Calculated properties

mBEEF gives a cobalt dopant on a tin site in rutile SnO2 (1 out of 8) a total spin magnetic moment of the cell of 1 μB and a highest spin magnetic moment among all atomic sites of 0.739 μB.
r2SCAN+D3(BJ) predicts that a lutetium dopant on a tantalum site in Ta2VO6 (space group P4_2/mnm, no. 136) (1 out of 8) (remark: not the ground state) has a total spin magnetic moment of the cell of 10 μB and a highest spin magnetic moment among all atomic sites of 1.995 μB.
r²SCAN predicts that a phosphorus dopant on a selenium site (site 3 of 4) in a sheet of VPtSe4 (doped with 3.12% phosphorus) has a total spin magnetic moment of the cell of 7 μB and a highest spin magnetic moment among all atomic sites of 1.292 μB.
DD-RSH-CAM gives a germanium dopant on an indium site (site 4 of 8) in In4TeSe2S (space group Pm, no. 6) (1 out of 16) (remark: doubtful) a total spin magnetic moment of the cell of 0.500 μB and a highest spin magnetic moment among all atomic sites of 0.079 μB.